DFT results

r²SCAN gives a neutral vacant O site (site 6 of 8) in Al2TaNbO8 (Cm) (36-atom cell, from the pure elements) an E_form of 6.69 eV. optB88-vdW predicts that the Ta2WMo2(010) surface (Fmm2) (4.6 Å film) has a density of electronic states g(E) within roughly 0.2 eV on either side of the Fermi level of 1.222 states/eV per atom.